Relaxed structures from a DFT study of the reaction Al-O-H* + InMe3 → Al-O-InMe2* + CH4 (next cycle's ligand exchange; following O-H* + AlMe3 → O-AlMe2* + CH4 and then O-AlMe2* + H2O → O-AlMe(OH)* + CH4 and then O-AlMe(OH)* + H2O → O-Al(OH)2* + CH4; the grafted Al is bonded to one O and one OH of the surface) on α-cristobalite SiO2(101) with 4.9 single silanols per nm²

They can include metastable forms, forms that only their symmetry keeps from distorting, and reference structures, such as a clean host or a free molecule. Many lattices were held, and may come from another functional. Learned potentials proposed many of the starting structures, and made any amorphous part.

A slab (1 Al, 3 C, 26 H, 1 In, 66 O and 32 Si atoms), relaxed in r2SCAN+rVV10 with the first 40 atoms held:
129
Lattice="12.8567 0 0 -2.0524 12.6918 0 0 0 27.5" pbc="T T F"
H 7.08 2.814 6
H 3.353 5.987 6
H -0.375 9.16 6
H 8.755 12.333 6
H 1.73 0.184 6.474
H 10.859 3.357 6.474
H 7.132 6.53 6.474
H 3.405 9.703 6.474
O 5.86 1.102 7.332
O 2.133 4.275 7.332
O 11.262 7.448 7.332
O 7.535 10.621 7.332
Si 6.589 2.542 7.355
Si 2.862 5.715 7.355
Si -0.866 8.888 7.355
Si 8.264 12.061 7.355
Si 2.254 0.294 7.843
O 9.266 0.518 7.774
Si 11.383 3.467 7.843
O 5.539 3.691 7.774
Si 7.656 6.64 7.843
O 1.812 6.864 7.774
Si 3.929 9.813 7.843
O 10.942 10.037 7.774
O 0 2.816 7.898
O 9.129 5.989 7.898
O 5.402 9.162 7.898
O 1.675 12.335 7.898
Si 5.232 0.017 8.345
O 2.383 1.84 8.29
Si 1.505 3.19 8.345
O 11.512 5.013 8.29
Si 10.634 6.363 8.345
O 7.785 8.186 8.29
Si 6.907 9.536 8.345
O 4.058 11.358 8.29
O 7.806 2.577 8.414
O 4.078 5.75 8.414
O 0.351 8.923 8.414
O 9.48 12.096 8.414
Si 5.381 4.893 8.846
Si 1.65 8.064 8.847
Si 9.101 1.718 8.855
O 10.409 2.67 8.867
O 6.679 5.855 8.866
O 2.954 9.018 8.869
Si 10.782 11.239 8.859
O -0.775 12.197 8.866
O 5.224 0.698 9.802
O 1.538 3.804 9.839
O 10.672 7.009 9.822
O 6.907 10.186 9.824
O 5.21 4.307 10.34
O 1.458 7.447 10.331
O 8.872 1.152 10.351
O 10.613 10.674 10.368
O 9.231 5.332 11.231
O 1.747 11.735 11.239
Si 4.58 0.467 11.26
O 0.053 2.184 11.29
Si 0.881 3.578 11.293
Si 10.004 6.755 11.263
O 5.449 8.577 11.288
Si 6.257 9.989 11.285
O 3.555 1.664 11.625
O -0.122 4.811 11.598
O 8.977 7.957 11.593
O 5.257 11.194 11.646
Si 9.382 1.344 11.877
Si 5.697 4.545 11.864
Si 1.931 7.693 11.856
Si 11.089 10.87 11.909
O 10.848 0.693 12.04
O 7.163 3.934 12.136
O 3.402 7.072 12.135
O 5.827 6.128 12.189
O 2.075 9.264 12.168
O -0.286 10.291 12.168
O 5.784 0.532 12.326
O 9.54 2.911 12.256
Si 4.947 7.462 12.339
O -1.69 12.434 12.32
Si 12.367 1.115 12.381
O 2.024 3.595 12.437
Si 8.715 4.292 12.371
O 11.16 6.779 12.398
O 7.447 9.97 12.38
Si 1.278 10.666 12.372
Si -0.369 5.922 12.75
Si 8.75 9.084 12.737
Si 3.389 2.786 12.792
O 4.625 3.828 12.824
O 0.889 6.942 12.843
O 10.041 10.054 12.844
Si 4.999 12.327 12.794
O 8.357 0.595 12.877
O 12.534 1.827 13.836
O 8.946 4.983 13.833
O 1.669 11.247 13.809
O 5.136 8.056 13.872
O 8.359 8.35 14.142
H 9.855 4.943 14.167
O -0.7 5.186 14.166
H 6.055 8.21 14.152
O 4.607 11.652 14.192
O 3.339 2.142 14.272
H -0.323 4.307 14.3
H 8.711 7.462 14.284
H 2.77 1.384 14.443
H -0.011 1.269 14.568
H 4.048 8.872 14.692
Al 3.067 11.206 14.823
H -0.609 12.435 14.837
O 3.374 9.419 15.205
H 0.598 9.164 15.317
H 2.621 8.875 15.485
C -0.817 12.657 15.889
H 1.466 1.007 16.131
H -1.877 12.469 16.088
O 2.528 11.905 16.319
C 0.492 9.224 16.406
H -0.445 8.713 16.649
H 1.285 8.656 16.91
H 3.104 12.307 16.971
In 0.418 11.306 17.107
C 0.842 11.775 19.184
H 3.121 0.145 19.304
H 1.694 11.193 19.542
H -0.013 11.543 19.824

A slab (1 Al, 3 C, 26 H, 1 In, 66 O and 32 Si atoms), relaxed in r2SCAN+rVV10 with the first 40 atoms held:
129
Lattice="12.8567 0 0 -2.0524 12.6918 0 0 0 27.5" pbc="T T F"
H 7.08 2.814 6
H 3.353 5.987 6
H -0.375 9.16 6
H 8.755 12.333 6
H 1.73 0.184 6.474
H 10.859 3.357 6.474
H 7.132 6.53 6.474
H 3.405 9.703 6.474
O 5.86 1.102 7.332
O 2.133 4.275 7.332
O 11.262 7.448 7.332
O 7.535 10.621 7.332
Si 6.589 2.542 7.355
Si 2.862 5.715 7.355
Si -0.866 8.888 7.355
Si 8.264 12.061 7.355
Si 2.254 0.294 7.843
O 9.266 0.518 7.774
Si 11.383 3.467 7.843
O 5.539 3.691 7.774
Si 7.656 6.64 7.843
O 1.812 6.864 7.774
Si 3.929 9.813 7.843
O 10.942 10.037 7.774
O 0 2.816 7.898
O 9.129 5.989 7.898
O 5.402 9.162 7.898
O 1.675 12.335 7.898
Si 5.232 0.017 8.345
O 2.383 1.84 8.29
Si 1.505 3.19 8.345
O 11.512 5.013 8.29
Si 10.634 6.363 8.345
O 7.785 8.186 8.29
Si 6.907 9.536 8.345
O 4.058 11.358 8.29
O 7.806 2.577 8.414
O 4.078 5.75 8.414
O 0.351 8.923 8.414
O 9.48 12.096 8.414
Si 1.648 8.063 8.848
Si 9.106 1.719 8.859
O 10.408 2.675 8.866
Si 5.378 4.892 8.853
O 6.68 5.848 8.866
O 2.953 9.017 8.868
Si 10.784 11.238 8.856
O -0.775 12.198 8.865
O 5.232 0.695 9.806
O 1.529 3.841 9.817
O 10.665 7.008 9.822
O 6.909 10.16 9.837
O 1.421 7.452 10.324
O 8.928 1.155 10.366
O 5.189 4.317 10.353
O 10.619 10.668 10.361
O 0.076 2.168 11.23
O 9.19 5.355 11.225
O 1.769 11.704 11.222
Si 4.578 0.445 11.256
Si 0.848 3.593 11.25
Si 9.984 6.768 11.258
O 5.467 8.545 11.329
Si 6.269 9.953 11.305
O 3.547 1.636 11.629
O -0.187 4.791 11.573
O 8.974 7.981 11.588
O 5.277 11.178 11.647
Si 1.921 7.667 11.847
Si 9.397 1.375 11.905
Si 5.661 4.54 11.887
Si -1.752 10.879 11.896
O 7.132 3.929 12.145
O 3.385 7.024 12.057
O 10.872 0.774 12.17
O 2.066 9.233 12.185
O -0.276 10.29 12.161
O 5.77 0.501 12.346
O 9.515 2.947 12.27
O 5.779 6.105 12.26
O -1.664 12.447 12.276
Si 12.425 1.139 12.384
O 2.002 3.637 12.381
Si 8.677 4.321 12.37
O 11.136 6.775 12.397
Si 4.901 7.458 12.394
O 7.456 9.962 12.409
Si 1.292 10.643 12.365
Si -0.399 5.905 12.731
Si 3.322 2.779 12.76
O 4.612 3.755 12.841
O 0.874 6.901 12.823
Si 8.777 9.093 12.754
O 10.053 10.086 12.84
Si 5.016 12.307 12.786
O 8.35 0.608 12.87
O -0.171 1.84 13.839
O 8.9 5.024 13.83
O 1.673 11.255 13.794
O 4.952 8.054 13.903
H 0.753 1.817 14.136
O -0.726 5.162 14.148
O 2.94 2.135 14.201
H -0.406 4.256 14.242
H 9.815 5.013 14.15
H 8.664 7.405 14.215
H 5.795 8.392 14.223
O 8.51 8.357 14.18
O 4.622 11.657 14.2
H 3.567 1.529 14.644
Al 3.012 11.61 14.819
H -1.317 8.69 15.196
H 0.222 9.566 15.176
H 0.211 7.79 15.353
H -0.281 12.082 15.473
O 4.688 0.517 15.6
C -0.307 8.715 15.606
H 5.444 1.093 15.757
H 2.409 9.809 16.286
O 2.727 10.715 16.339
C -0.404 12.274 16.541
H 1.158 0.547 16.685
H -0.365 8.818 16.691
H -1.024 11.492 16.979
In 1.542 12.318 17.408
H 3.843 12.472 18.777
C 4.877 0.048 19.058
H 4.835 1.106 19.319
H 2.531 12.154 19.931

A slab (1 Al, 3 C, 26 H, 1 In, 66 O and 32 Si atoms), relaxed in r2SCAN+rVV10 with the first 40 atoms held:
129
Lattice="12.8567 0 0 -2.0524 12.6918 0 0 0 27.5" pbc="T T F"
H 7.08 2.814 6
H 3.353 5.987 6
H -0.375 9.16 6
H 8.755 12.333 6
H 1.73 0.184 6.474
H 10.859 3.357 6.474
H 7.132 6.53 6.474
H 3.405 9.703 6.474
O 5.86 1.102 7.332
O 2.133 4.275 7.332
O 11.262 7.448 7.332
O 7.535 10.621 7.332
Si 6.589 2.542 7.355
Si 2.862 5.715 7.355
Si -0.866 8.888 7.355
Si 8.264 12.061 7.355
Si 2.254 0.294 7.843
O 9.266 0.518 7.774
Si 11.383 3.467 7.843
O 5.539 3.691 7.774
Si 7.656 6.64 7.843
O 1.812 6.864 7.774
Si 3.929 9.813 7.843
O 10.942 10.037 7.774
O 0 2.816 7.898
O 9.129 5.989 7.898
O 5.402 9.162 7.898
O 1.675 12.335 7.898
Si 5.232 0.017 8.345
O 2.383 1.84 8.29
Si 1.505 3.19 8.345
O 11.512 5.013 8.29
Si 10.634 6.363 8.345
O 7.785 8.186 8.29
Si 6.907 9.536 8.345
O 4.058 11.358 8.29
O 7.806 2.577 8.414
O 4.078 5.75 8.414
O 0.351 8.923 8.414
O 9.48 12.096 8.414
Si 1.644 8.063 8.843
Si 9.106 1.719 8.858
O 10.409 2.673 8.868
Si 5.377 4.896 8.862
O 6.683 5.847 8.865
O 2.954 9.013 8.869
Si 10.783 11.237 8.855
O -0.774 12.196 8.864
O 5.238 0.67 9.823
O 1.532 3.826 9.826
O 10.651 7 9.826
O 6.97 10.158 9.832
O 1.377 7.448 10.307
O 10.604 10.657 10.35
O 8.919 1.151 10.37
O 5.187 4.38 10.383
O 0.083 2.139 11.223
O 9.239 5.306 11.249
O 5.531 8.464 11.236
O 1.758 11.66 11.209
Si 4.556 0.4 11.258
Si 0.863 3.56 11.265
Si 10.004 6.739 11.276
Si 6.332 9.868 11.276
O -0.176 4.748 11.604
O 8.973 7.93 11.632
O 5.28 11.068 11.587
O 3.566 1.602 11.657
Si 1.911 7.64 11.816
Si 9.406 1.344 11.907
Si 5.643 4.559 11.932
O 3.389 6.998 11.935
Si -1.755 10.857 11.883
O 7.125 3.96 12.149
O -0.284 10.24 12.109
O 10.879 0.75 12.159
O 2.072 9.2 12.181
O 9.464 2.897 12.33
Si 4.875 7.476 12.34
O -1.647 12.424 12.258
O 5.765 0.398 12.356
Si 12.439 1.11 12.38
O 2.012 3.58 12.4
Si 8.675 4.307 12.401
O 5.734 6.109 12.408
O 11.173 6.76 12.391
O 7.457 9.897 12.429
Si 1.272 10.599 12.358
Si 5.033 12.237 12.651
O 8.359 0.5 12.845
Si 3.333 2.736 12.808
Si -0.379 5.878 12.751
O 0.912 6.851 12.811
Si 8.806 9.053 12.798
O 10.042 10.09 12.827
O 4.613 3.728 12.854
O 4.9 8.36 13.721
O -0.175 1.802 13.836
O 1.642 11.223 13.775
O 8.883 5.016 13.854
H 4.92 10.484 14.11
O 4.599 11.411 14.074
H 0.73 1.743 14.181
O 2.985 2.08 14.237
H 9.793 5.045 14.185
O -0.718 5.17 14.178
H -0.359 4.287 14.327
H 8.507 7.416 14.283
O 8.654 8.368 14.25
H -0.15 8.693 14.379
H 4.426 7.978 14.477
H 2.943 6.522 14.558
H 3.645 1.511 14.704
Al 2.877 11.537 14.909
O 4.791 0.472 15.452
C -0.162 8.861 15.457
C 3.004 6.694 15.636
H -0.37 9.918 15.64
H 4.051 6.816 15.946
H -0.989 8.28 15.878
O 3.065 10.215 16.023
H 5.324 0.894 16.124
H 2.676 5.761 16.107
In 1.69 8.274 16.42
H 3.407 10.342 16.912
C 1.993 8.622 18.558
H 3.059 8.636 18.81
H 1.546 9.566 18.88
H 1.538 7.825 19.153

A slab (1 Al, 3 C, 26 H, 1 In, 66 O and 32 Si atoms), relaxed in r2SCAN+rVV10 with the first 40 atoms held:
129
Lattice="12.8567 0 0 -2.0524 12.6918 0 0 0 27.5" pbc="T T F"
H 7.08 2.814 6
H 3.353 5.987 6
H -0.375 9.16 6
H 8.755 12.333 6
H 1.73 0.184 6.474
H 10.859 3.357 6.474
H 7.132 6.53 6.474
H 3.405 9.703 6.474
O 5.86 1.102 7.332
O 2.133 4.275 7.332
O 11.262 7.448 7.332
O 7.535 10.621 7.332
Si 6.589 2.542 7.355
Si 2.862 5.715 7.355
Si -0.866 8.888 7.355
Si 8.264 12.061 7.355
Si 2.254 0.294 7.843
O 9.266 0.518 7.774
Si 11.383 3.467 7.843
O 5.539 3.691 7.774
Si 7.656 6.64 7.843
O 1.812 6.864 7.774
Si 3.929 9.813 7.843
O 10.942 10.037 7.774
O 0 2.816 7.898
O 9.129 5.989 7.898
O 5.402 9.162 7.898
O 1.675 12.335 7.898
Si 5.232 0.017 8.345
O 2.383 1.84 8.29
Si 1.505 3.19 8.345
O 11.512 5.013 8.29
Si 10.634 6.363 8.345
O 7.785 8.186 8.29
Si 6.907 9.536 8.345
O 4.058 11.358 8.29
O 7.806 2.577 8.414
O 4.078 5.75 8.414
O 0.351 8.923 8.414
O 9.48 12.096 8.414
Si 1.645 8.063 8.847
Si 9.106 1.719 8.858
O 10.408 2.673 8.867
Si 5.378 4.897 8.86
O 6.684 5.847 8.864
O 2.953 9.015 8.867
Si 10.782 11.237 8.854
O -0.775 12.197 8.863
O 5.229 0.669 9.822
O 1.526 3.83 9.823
O 10.659 7.002 9.823
O 6.958 10.166 9.83
O 1.4 7.454 10.32
O 10.603 10.65 10.345
O 8.92 1.151 10.369
O 5.19 4.382 10.383
O 0.058 2.175 11.24
O 9.225 5.319 11.24
O 5.479 8.48 11.195
O 1.706 11.705 11.233
Si 4.536 0.429 11.258
Si 0.852 3.589 11.264
Si 9.993 6.75 11.264
Si 6.294 9.876 11.263
O 3.567 1.653 11.638
O -0.167 4.802 11.586
O 8.963 7.948 11.593
O 5.257 11.084 11.586
Si 1.909 7.678 11.837
Si 9.397 1.352 11.908
Si 5.646 4.573 11.929
Si 11.078 10.865 11.882
O 3.383 7.044 12.007
O -0.314 10.246 12.146
O 10.869 0.761 12.173
O 7.123 3.97 12.159
O 2.06 9.246 12.169
O -1.665 12.436 12.235
O 9.462 2.908 12.319
Si 4.89 7.493 12.346
O 5.745 0.415 12.354
Si 12.43 1.127 12.388
O 2.002 3.618 12.395
Si 8.675 4.317 12.397
O 5.753 6.13 12.385
O 11.151 6.784 12.393
O 7.416 9.89 12.423
Si 1.241 10.631 12.376
Si -0.388 5.915 12.745
Si 5.012 12.253 12.652
O 8.343 0.513 12.84
Si 3.324 2.772 12.803
O 0.885 6.913 12.833
Si 8.773 9.055 12.769
O 10.004 10.101 12.816
O 4.601 3.77 12.857
O 4.952 8.35 13.737
O -0.169 1.795 13.848
O 8.907 5.032 13.844
O 1.597 11.233 13.807
O 4.564 11.444 14.077
H 0.742 1.746 14.182
O 2.97 2.109 14.224
H 9.811 4.998 14.191
O -0.738 5.191 14.16
O 8.576 8.336 14.203
H 4.9 10.527 14.164
H -0.326 4.339 14.347
H 8.678 7.377 14.252
H 5.533 8.092 14.466
H 3.65 1.564 14.705
Al 2.849 11.618 14.911
O 4.79 0.576 15.381
H 6.482 9.424 15.684
H 5.34 0.928 16.086
O 3.093 10.401 16.128
H 2.48 9.667 16.207
H 5.564 8.07 16.436
H 7.465 0.128 16.492
C 6.113 9.001 16.624
H 6.999 8.737 17.207
C 5.199 12.529 17.526
In 4.814 10.383 17.724
H 6.405 0.42 17.904
H 8.124 0.122 18.119
H 3.283 8.605 19.18
C 3.644 9.617 19.384
H 2.784 10.262 19.581
H 4.245 9.574 20.296

A slab (1 Al, 3 C, 26 H, 1 In, 66 O and 32 Si atoms), relaxed in r2SCAN+rVV10 with the first 40 atoms held:
129
Lattice="12.8567 0 0 -2.0524 12.6918 0 0 0 27.5" pbc="T T F"
H 7.08 2.814 6
H 3.353 5.987 6
H -0.375 9.16 6
H 8.755 12.333 6
H 1.73 0.184 6.474
H 10.859 3.357 6.474
H 7.132 6.53 6.474
H 3.405 9.703 6.474
O 5.86 1.102 7.332
O 2.133 4.275 7.332
O 11.262 7.448 7.332
O 7.535 10.621 7.332
Si 6.589 2.542 7.355
Si 2.862 5.715 7.355
Si -0.866 8.888 7.355
Si 8.264 12.061 7.355
Si 2.254 0.294 7.843
O 9.266 0.518 7.774
Si 11.383 3.467 7.843
O 5.539 3.691 7.774
Si 7.656 6.64 7.843
O 1.812 6.864 7.774
Si 3.929 9.813 7.843
O 10.942 10.037 7.774
O 0 2.816 7.898
O 9.129 5.989 7.898
O 5.402 9.162 7.898
O 1.675 12.335 7.898
Si 5.232 0.017 8.345
O 2.383 1.84 8.29
Si 1.505 3.19 8.345
O 11.512 5.013 8.29
Si 10.634 6.363 8.345
O 7.785 8.186 8.29
Si 6.907 9.536 8.345
O 4.058 11.358 8.29
O 7.806 2.577 8.414
O 4.078 5.75 8.414
O 0.351 8.923 8.414
O 9.48 12.096 8.414
Si 1.646 8.066 8.836
Si 9.104 1.717 8.858
O 10.408 2.671 8.868
Si 5.378 4.896 8.861
O 6.683 5.848 8.865
O 2.956 9.015 8.869
Si 10.782 11.235 8.855
O -0.776 12.196 8.863
O 5.247 0.67 9.822
O 1.495 3.82 9.836
O 10.656 7.005 9.822
O 6.986 10.165 9.827
O 1.394 7.445 10.299
O 10.616 10.629 10.341
O 8.904 1.142 10.363
O 5.188 4.379 10.382
O 5.572 8.453 11.224
O 1.745 11.685 11.213
Si 4.568 0.41 11.261
O 0.107 2.143 11.298
Si 0.877 3.567 11.308
O 9.29 5.282 11.254
Si 10.029 6.728 11.277
Si 6.358 9.864 11.272
O 8.977 7.9 11.642
O 5.293 11.05 11.585
O 3.597 1.621 11.66
O -0.155 4.753 11.695
Si 1.961 7.671 11.789
Si 9.422 1.313 11.892
Si 5.675 4.552 11.922
O 3.427 7.006 11.91
Si -1.732 10.83 11.87
O 10.888 0.691 12.094
O 7.159 3.948 12.105
O 2.136 9.234 12.125
O -0.261 10.206 12.102
O -1.623 12.398 12.225
O 9.494 2.863 12.325
Si 4.915 7.468 12.326
Si 1.288 10.6 12.345
O 5.78 0.38 12.357
Si 12.436 1.066 12.397
O 2.065 3.605 12.399
Si 8.708 4.274 12.387
O 5.771 6.102 12.402
O 11.208 6.775 12.378
O 7.484 9.893 12.424
Si 5.048 12.219 12.647
O 8.376 0.478 12.842
Si 3.37 2.748 12.819
Si -0.323 5.94 12.782
O 0.957 6.927 12.809
Si 8.824 9.037 12.796
O 10.072 10.059 12.821
O 4.661 3.727 12.864
O 4.936 8.352 13.709
O 1.65 11.186 13.782
O 12.565 1.659 13.894
O 8.891 4.973 13.85
H 4.934 10.456 14.091
O 4.614 11.385 14.068
H 0.596 1.819 14.242
O 3.032 2.096 14.25
H 9.777 4.933 14.234
O -0.559 5.297 14.257
H 8.512 7.407 14.28
O 8.668 8.358 14.254
H 2.951 6.513 14.517
H 4.474 7.96 14.466
H -0.127 8.574 14.557
H 3.683 1.514 14.708
Al 2.896 11.508 14.9
H -0.22 5.808 14.998
O 4.821 0.436 15.461
C 3.059 6.622 15.599
C -0.1 8.704 15.64
H 4.12 6.683 15.872
H -0.343 9.747 15.859
H 2.712 5.676 16.031
O 3.092 10.18 16.019
H 5.382 0.86 16.11
H -0.896 8.093 16.08
In 1.836 8.215 16.506
H 3.485 10.325 16.884
C 2.26 8.568 18.618
H 3.337 8.542 18.816
H 1.866 9.533 18.951
H 1.802 7.797 19.244

A slab (1 Al, 3 C, 26 H, 1 In, 66 O and 32 Si atoms), relaxed in r2SCAN+rVV10 with the first 40 atoms held:
129
Lattice="12.8567 0 0 -2.0524 12.6918 0 0 0 27.5" pbc="T T F"
H 7.08 2.814 6
H 3.353 5.987 6
H -0.375 9.16 6
H 8.755 12.333 6
H 1.73 0.184 6.474
H 10.859 3.357 6.474
H 7.132 6.53 6.474
H 3.405 9.703 6.474
O 5.86 1.102 7.332
O 2.133 4.275 7.332
O 11.262 7.448 7.332
O 7.535 10.621 7.332
Si 6.589 2.542 7.355
Si 2.862 5.715 7.355
Si -0.866 8.888 7.355
Si 8.264 12.061 7.355
Si 2.254 0.294 7.843
O 9.266 0.518 7.774
Si 11.383 3.467 7.843
O 5.539 3.691 7.774
Si 7.656 6.64 7.843
O 1.812 6.864 7.774
Si 3.929 9.813 7.843
O 10.942 10.037 7.774
O 0 2.816 7.898
O 9.129 5.989 7.898
O 5.402 9.162 7.898
O 1.675 12.335 7.898
Si 5.232 0.017 8.345
O 2.383 1.84 8.29
Si 1.505 3.19 8.345
O 11.512 5.013 8.29
Si 10.634 6.363 8.345
O 7.785 8.186 8.29
Si 6.907 9.536 8.345
O 4.058 11.358 8.29
O 7.806 2.577 8.414
O 4.078 5.75 8.414
O 0.351 8.923 8.414
O 9.48 12.096 8.414
Si 1.645 8.062 8.846
Si 9.108 1.72 8.855
O 10.409 2.675 8.867
Si 5.377 4.894 8.856
O 6.681 5.848 8.866
O 2.953 9.016 8.869
Si 10.785 11.237 8.855
O -0.774 12.199 8.864
O 5.234 0.673 9.821
O 1.532 3.846 9.814
O 10.665 7.006 9.821
O 6.92 10.161 9.839
O 1.398 7.446 10.316
O 8.935 1.153 10.366
O 5.182 4.337 10.362
O 10.626 10.655 10.352
O 0.086 2.174 11.224
O 9.206 5.347 11.235
O 1.75 11.68 11.229
Si 4.548 0.42 11.257
Si 0.861 3.597 11.253
Si 9.998 6.763 11.265
O 5.475 8.5 11.265
Si 6.299 9.891 11.302
O 3.55 1.62 11.644
O -0.172 4.792 11.583
O 8.984 7.971 11.597
O 5.284 11.109 11.672
Si 1.921 7.65 11.831
Si 9.433 1.382 11.894
Si 5.653 4.528 11.901
Si -1.743 10.877 11.886
O 3.386 6.99 11.986
O 7.134 3.922 12.12
O 10.895 0.773 12.169
O 2.081 9.215 12.171
O -0.279 10.257 12.158
O -1.632 12.449 12.236
O 9.514 2.942 12.284
O 5.762 6.085 12.331
O 5.751 0.432 12.359
Si 12.456 1.136 12.379
O 2.022 3.636 12.373
Si 8.672 4.32 12.375
O 11.156 6.775 12.392
Si 4.891 7.448 12.355
O 7.461 9.907 12.42
Si 1.286 10.611 12.376
Si -0.386 5.904 12.744
Si 5.042 12.319 12.692
O 8.371 0.584 12.846
Si 3.318 2.76 12.791
O 4.621 3.724 12.849
O 0.892 6.895 12.83
Si 8.813 9.076 12.778
O 10.043 10.122 12.83
O -0.14 1.818 13.835
O 8.854 5.018 13.838
O 5.012 8.237 13.764
O 1.67 11.218 13.801
H 0.78 1.792 14.15
O 2.92 2.121 14.213
H 9.761 5.052 14.176
O -0.728 5.177 14.16
H 8.492 7.417 14.23
O 8.697 8.359 14.223
O 4.616 11.681 14.193
H -0.363 4.295 14.306
H 4.886 7.789 14.609
H 3.561 1.548 14.715
H 5.286 11.158 14.706
H 6.785 10.28 14.885
Al 2.882 11.656 14.922
O 4.614 0.563 15.484
C 6.686 10.621 15.923
H 6.736 11.714 15.975
O 3.208 10.441 16.138
H 5.05 0.958 16.239
H 3.856 7.349 16.243
H 5.613 7.03 16.285
H 2.478 9.873 16.397
H 7.61 10.259 16.388
C 4.782 7.514 16.81
In 5.148 9.645 17.171
H 4.66 6.984 17.757
C 4.789 10.507 19.129
H 4.789 11.598 19.077
H 3.824 10.179 19.524
H 5.563 10.203 19.838

A slab (1 Al, 17 H, 66 O and 32 Si atoms), relaxed in r2SCAN+rVV10 with the first 40 atoms held:
116
Lattice="12.8567 0 0 -2.0524 12.6918 0 0 0 27.5" pbc="T T F"
H 7.08 2.814 6
H 3.353 5.987 6
H -0.375 9.16 6
H 8.755 12.333 6
H 1.73 0.184 6.474
H 10.859 3.357 6.474
H 7.132 6.53 6.474
H 3.405 9.703 6.474
O 5.86 1.102 7.332
O 2.133 4.275 7.332
O 11.262 7.448 7.332
O 7.535 10.621 7.332
Si 6.589 2.542 7.355
Si 2.862 5.715 7.355
Si -0.866 8.888 7.355
Si 8.264 12.061 7.355
Si 2.254 0.294 7.843
O 9.266 0.518 7.774
Si 11.383 3.467 7.843
O 5.539 3.691 7.774
Si 7.656 6.64 7.843
O 1.812 6.864 7.774
Si 3.929 9.813 7.843
O 10.942 10.037 7.774
O 0 2.816 7.898
O 9.129 5.989 7.898
O 5.402 9.162 7.898
O 1.675 12.335 7.898
Si 5.232 0.017 8.345
O 2.383 1.84 8.29
Si 1.505 3.19 8.345
O 11.512 5.013 8.29
Si 10.634 6.363 8.345
O 7.785 8.186 8.29
Si 6.907 9.536 8.345
O 4.058 11.358 8.29
O 7.806 2.577 8.414
O 4.078 5.75 8.414
O 0.351 8.923 8.414
O 9.48 12.096 8.414
Si 1.649 8.063 8.846
Si 9.106 1.719 8.856
O 10.408 2.676 8.865
Si 5.379 4.894 8.856
O 6.68 5.851 8.865
O 2.954 9.017 8.869
Si 10.781 11.238 8.856
O -0.775 12.195 8.865
O 5.23 0.696 9.804
O 1.542 3.826 9.828
O 10.66 7.016 9.819
O 6.913 10.156 9.833
O 1.44 7.443 10.325
O 8.926 1.156 10.361
O 5.19 4.353 10.369
O 10.594 10.664 10.356
Si 4.564 0.459 11.25
O 0.07 2.178 11.242
O 9.168 5.375 11.22
O 1.736 11.727 11.217
Si 0.869 3.587 11.271
Si 9.971 6.782 11.253
O 5.432 8.584 11.347
Si 6.251 9.989 11.291
O 3.548 1.661 11.614
O -0.147 4.808 11.583
O 8.964 7.998 11.584
O 5.273 11.233 11.579
Si 9.395 1.392 11.896
Si 5.649 4.564 11.91
Si 1.898 7.693 11.853
Si 11.077 10.877 11.892
O 3.362 7.069 12.14
O -0.304 10.275 12.133
O 10.864 0.784 12.164
O 9.511 2.967 12.245
O 7.124 3.967 12.168
O 2.054 9.261 12.165
O 5.752 0.516 12.341
O 5.754 6.137 12.304
O -1.68 12.444 12.266
Si 12.418 1.14 12.389
O 2.004 3.606 12.425
Si 8.675 4.339 12.373
O 11.124 6.774 12.39
Si 4.889 7.492 12.408
O 7.43 9.995 12.398
Si 1.252 10.662 12.353
Si -0.404 5.917 12.735
Si 8.74 9.111 12.744
Si 3.339 2.758 12.795
O 0.847 6.946 12.835
O 10.028 10.085 12.843
Si 5.013 12.334 12.751
O 8.339 0.636 12.857
O 4.601 3.776 12.854
O -0.188 1.829 13.847
O 8.924 5.034 13.83
O 1.619 11.243 13.79
O 5 8.141 13.928
O 8.373 8.37 14.149
O 4.638 11.616 14.127
H 0.716 1.76 14.19
O 3.008 2.075 14.223
H 9.835 4.992 14.156
O -0.734 5.182 14.152
H 5.912 8.302 14.22
H -0.387 4.289 14.275
H 8.704 7.472 14.274
H 3.591 1.447 14.692
Al 3.025 11.517 14.751
H 3.949 9.227 14.876
O 3.304 9.757 15.42
H 2.519 9.208 15.538
O 4.611 0.098 15.808
H 5.255 0.542 16.362
